First-principles data

At the HSE06 level, Mg2ZnO3 in Immm shows a theoretical band gap of 4.8 eV.

According to r2SCAN, MnP-type RuAs has a shear modulus of 86 GPa and a Young's modulus of 223 GPa.

According to PBEsol, monoclinic La2Be2O5 in C2/c has a bulk modulus of 152 GPa.

At the r2SCAN+U+rVV10 level, ZnMnGeO4 in Pnma shows a bulk modulus of 133 GPa.

According to r2SCAN, TaRuPd2 in I4/mmm has a density of 13.71 g/cm³, an energy above competing phases of 124 meV/atom, a cohesive energy of 5.90 eV/atom and a states at Fermi level of 0.63 per eV per atom.

At the r2SCAN level, rhombohedral Sr3Al2O6 in R-3m shows a formation energy of -3.2 eV per atom. In the lab, Sr3Al2O6 (Pa-3) shows a formation enthalpy of -844.79 kcal/mol (298 K).

At the r2SCANh level, rhombohedral TlBi7Ge6O24 in R3 shows a theoretical band gap of 2.9 eV.

According to r2SCAN, a (121)-oriented surface of perovskite CeVO3 in Pnma has an adsorption energy of H by r2SCAN of -0.60 eV, an adsorption energy of CH3 by r2SCAN of 0.13 eV and an adsorption energy of H less that of CH3 by r2SCAN of -0.73 eV.